Simulation summary

formula & system & theory & remark & result \\
\hline
bare (100) face of TiN & (2,4-dimethylpentadienyl)(ethylcyclopentadienyl)ruthenium adsorbed on a full inhibitor layer of 3-hexyne (bound by hexyne → C6H9* + ½ H2; 2.8 per nm²), 1.78 nm² surface unit cell, gas-phase pressure of 10 Pa & transition-state theory on rev-vdW-DF2//r²SCAN+rVV10 & not checked against measurements; with estimated vibrations & log10 of the equilibrium fractional coverage by the intact molecule, ignoring reactions (250 °C) -8.7 \\
Mo(N(CH3)2)3 adsorbed on Mo(111) & - & rev-vdW-DF2 & - & net Bader charge on the adsorbate -0.74 e; work function change on adsorption (one adsorbate per 1.55 nm²) -0.56 eV; highest harmonic wavenumber of the adsorbate 3036 cm-1 \\